crystal, symmetry, system, theory, average nearest-neighbor distance [angstrom], height difference between the highest and lowest nuclei in the film [angstrom], min. internuclear distance [angstrom]
MgLaAg2, "P6_3/mmc, hexagonal", "(10-10) face, 8.3 Å film", r2SCAN, 2.904, 6.542, 2.790
Ta3Nb5, "P4/mmm, tetragonal", "(110) face, 4.6 Å film", r2SCAN, 2.689, 2.376, 2.688